First-principles data

ωB97M-V/SMD//B3LYP-D4 with 12 explicit outer waters and a learned potential's vibrations predicts that the aqueous conversion of [Ru(C5H8NO2)(H2O)4]²⁺ (octahedral, doublet, ligand bound by 1 amine N and 1 carboxyl O) to [Ru(C5H9NO2)(OH)(H2O)4]²⁺ (octahedral, doublet, ligand bound by 1 carboxyl O, protonated at amine N) (balanced by liquid water; ligand, in any protonation state: L-prolinate) (remark: not checked against measurements; unsure by about 10 kJ/mol) has a ΔG° at 25 °C of 28.0 kJ mol⁻¹.

r2SCAN + spin-orbit coupling + Boltzmann transport with a constant mean free path predicts that LuHCl in R-3m, rhombohedral (r2SCAN structure) (remark: the same calculation in r2SCAN missed its lab check; without dispersion, so weakly bound layers or chains may lie too far apart; a component's sign depends on the scattering that is assumed; so anisotropic that a polycrystal's value can lie far from the mean; numerically unsure, as it hardly conducts in one direction) has an ordinary low-field Hall coefficient RH for B ∥ a at 295 K (negative for electrons) of -81.2 ×10⁻¹⁰ m³/C, an initial slope dρ_H/dB of the ordinary Hall resistivity at 295 K for B ∥ c (negative if electron-like) of -26.7 ×10⁻¹⁰ m³/C and a directionally averaged low-field Hall coefficient R0 at T = 295 K of -63.0 ×10⁻¹⁰ m³/C.

transition-state theory on ωB97M(2)//PBE0-D3(BJ) gives the gas-phase reaction Sc(OMe)3 + H2O → Sc(OH)(OMe)2 + MeOH (remark: not checked against measurements; the saddle lies below the separated products; the reactants first form a complex; the barrier from the reactants' complex may be much higher) a log10 of the reaction frequency per molecule (s⁻¹) in 100 Pa of co-reactant at 200 °C of 6.9 and a log10 of the reaction frequency per molecule (s⁻¹) in 100 Pa of co-reactant at 400 °C of 6.9.

r2SCAN+rVV10 predicts that the reaction [C5H4N]* + HfI4 → I* + [C5H4N]HfI3* at a full inhibitor layer of pyridine (bound by pyridine → C5H4N* + ½ H2; 4.7 per nm²), less one molecule per cell, on clean Cu(111) (1.48 nm² cell) (remark: not checked against measurements; a product has no bond to the surface, and might desorb) has a reaction energy to the adsorbed products, relative to the separated reactants of -1.81 eV.

r2SCAN molecular dynamics gives a struck Si lattice atom in Si in Fd-3m, cubic (bonded to 4 Si, 144-atom cell at 0 K, kicked about 3° off [100], 52° from pointing at a bonded neighbour, on a line that passes 1.9 Å from the Si atom 1.4 Å ahead) (remark: not checked against measurements; may be too low, as the damage wasn't relaxed) a displacement threshold Td for residual damage of any type of 15.0 eV and a displacement threshold Td for generating any Frenkel pair of 16.4 eV.

rev-vdW-DF2 gives SiCH3 adsorbed on Mo(110) already carrying 12.5 C adatoms per square nanometre (1.12 nm² cell) (remark: the surface itself rearranges; the layer rearranges into a lower form than its reference; the layer has a lower arrangement that the search missed; may include a further rebuilding of the surface) a total net Bader charge summed over the adsorbate atoms of -0.43 e, an adsorption-induced work function change of -0.21 eV and a wavenumber of the stiffest harmonic adsorbate mode of 3037 cm^-1.

B2GP-PLYP-D3(BJ)//ωB97X-D3(BJ) predicts that gaseous SbH2(NHMe) (name: dihydrido(methylamido)antimony) (remark: not checked against measurements; the ion is at best metastable) has an EA_adiab of -0.39 eV and a vertical detachment energy of the anion of 0.64 eV.

B3LYP-D4/C-PCM gives the Si-N cleavage reaction in silicon nitride wet etching by aqueous OH⁻ (model cluster Si(NHSiH3)2F-NHSiH3) (3 further explicit waters, etchant at 1 mol/L, associative path) (remark: this method missed its lab check; ωB97M-V's Si-N barriers are far below those from measured etch rates) a G(top) − G(bottom) at 25 °C for the two points that set the ωB97M-V barrier of 58.0 kJ mol⁻¹.